Computed values

Crystal & Space group & System & Functional & Remark & Result \\
\hline
CaLa & #129 & - & DFT-LDA & doubtful & average band velocity magnitude at EF 1.763 10⁵ m/s \\
AgAuCaGeTe₄ & #82 & - & DFT (PBEsol) & without LO-TO splitting & highest-frequency Γ mode without LO–TO splitting 209 cm⁻¹ \\
Ta₂CN & #156 & - & MS1 & - & ΔEf -0.2 eV/atom \\
PtPdAl2 & Fm-3m & - & DFT-LDA & - & average volume per atom 14 Å3/atom \\
CdPbF₆ & #148 & biaxial ε∥ = +3%, (0001) plane & PET-MAD-S 1.6 (machine-learned potential) & - & wavenumber of the lowest-lying optical phonon at the Brillouin zone centre (negative if imaginary) 90.70 cm⁻¹ \\
PtNi2Ge4 & R-3m & - & HSE06 hybrid DFT & - & electronic density of states near the Fermi level (within about 0.2 eV) 0.255 states/eV per atom; isotropic shear modulus μ (Hill approximation) 53.36 GPa; aggregate Young's modulus Y (VRH) 142.3 GPa; elastic stiffness c11 202.6 GPa; elastic stiffness c12 132.4 GPa; elastic stiffness c13 82.16 GPa \\
GaB₂NAs₂ & #156 & - & TASK & - & calculated VBM–CBM gap 0.5 eV \\
CoPS & #31 & ε_[100] = +1%, uniaxial & HSE06 hybrid DFT & - & maximum distance from P to its first-shell neighbors 2.236 angstrom; mean strain normal to the load axis -0.195 % \\